{"formula": "Ag3Cu3Sn2", "sg": "Pm, no. 6", "case": "under uniaxial strain of +2% in the [001] direction, other dimensions fixed", "xc": "PET-MAD-S 1.6 (machine-learned potential)", "strain energy per atom [meV/atom]": 2.492, "σ (uniaxial, tension positive) [GPa]": 2.348}
{"formula": "Cu2AlGaO4", "sg": "P-3m1", "case": "-0.8% biaxial strain in the (10-10) plane", "xc": "SevenNet-l3i5 (machine-learned potential)", "strain energy per atom [meV/atom]": 1.791, "⟨σ_∥⟩ (tension positive) [GPa]": -3.372}
{"formula": "LiC", "sg": "Immm, no. 71", "case": "under biaxial strain of +3% in the (001) plane", "xc": "PBE+D3(BJ)", "strain energy per atom [meV/atom]": 8.255, "⟨σ_∥⟩ (tension positive) [GPa]": 3.651}
{"formula": "hexagonal LaCl3", "sg": "P63/m", "case": "-1.6% biaxial strain in the (0001) plane", "xc": "PET-MAD-S 1.6 (machine-learned potential)", "strain energy per atom [meV/atom]": 1.664, "⟨σ_∥⟩ (tension positive) [GPa]": -0.621}
{"formula": "AgIn", "sg": "P4/mmm", "case": "+2.4% biaxial strain in the (001) plane", "xc": "PBE", "remark": "doubtful", "strain energy per atom [meV/atom]": 4.811}
{"formula": "CdZn3S2Se2", "sg": "P3m1, no. 156", "case": "uniaxial strain ε = +1.2% along [1-100]", "xc": "SevenNet-0+D3(BJ) (machine-learned potential)", "strain energy per atom [meV/atom]": 0.577, "σ (uniaxial, tension positive) [GPa]": 0.686}
{"formula": "Ti2CN", "sg": "Pmm2, no. 25", "case": "under uniaxial strain of +1.6% in the [010] direction, other dimensions fixed", "xc": "GFN1-xTB (tight binding)", "strain energy per atom [meV/atom]": 3.080, "σ (uniaxial, tension positive) [GPa]": 5.737}
{"formula": "HgCdSeTe", "sg": "Pmm2, no. 25", "case": "-4.5% biaxial strain parallel to (010), zero out-of-plane strain", "xc": "PBEsol+D3(BJ)", "strain energy per atom [meV/atom]": 47.69, "⟨σ_∥⟩ (tension positive) [GPa]": -6.066}
{"formula": "In2GaAlSe6", "case": "isolated sheet, +1.5% in-plane biaxial strain", "xc": "PET-MAD-S 1.6 (machine-learned potential)", "strain energy per atom [meV/atom]": 2.248, "mean normal membrane stress (tension positive) [N/m]": 0.509}
{"formula": "ordered Hf0.25Ti0.75O2", "sg": "C222, no. 21", "case": "uniaxial strain ε = +2.4% along [010]", "xc": "LDA", "strain energy per atom [meV/atom]": 2.240, "σ (uniaxial, tension positive) [GPa]": 2.745}
{"formula": "β-tin Si", "sg": "I4_1/amd, no. 141", "case": "uniaxial strain ε = +3% along [110]", "xc": "PBEsol", "remark": "doubtful", "strain energy per atom [meV/atom]": 6.705}
{"formula": "Cs2PbSnCl6", "sg": "P4/m, no. 83", "case": "uniaxial strain ε = -3% along [110]", "xc": "PET-OMAD-S+D3(BJ) (machine-learned potential)", "strain energy per atom [meV/atom]": 3.403, "σ (uniaxial, tension positive) [GPa]": -1.105}
{"formula": "Bi3SbTe6", "sg": "Cm", "case": "+2% biaxial strain in the (100) plane", "xc": "PBE+D3(BJ)", "strain energy per atom [meV/atom]": 5.129, "⟨σ_∥⟩ (tension positive) [GPa]": 1.219}
{"formula": "ordered Mg0.25Zn0.75O", "sg": "P3m1, no. 156", "case": "+1% biaxial strain parallel to (0001), zero out-of-plane strain", "xc": "LDA", "strain energy per atom [meV/atom]": 2.504, "⟨σ_∥⟩ (tension positive) [GPa]": 3.394}
{"formula": "C", "sg": "R-3m", "case": "+0.5% uniaxial strain along [1-100]", "xc": "rev-vdW-DF2", "strain energy per atom [meV/atom]": 0.667, "σ (uniaxial, tension positive) [GPa]": 4.923}
{"formula": "ordered Sc0.5In0.5N", "sg": "R-3m, no. 166", "case": "uniaxial strain ε = -1.5% along [0001]", "xc": "PBE", "strain energy per atom [meV/atom]": 2.641, "σ (uniaxial, tension positive) [GPa]": -4.577}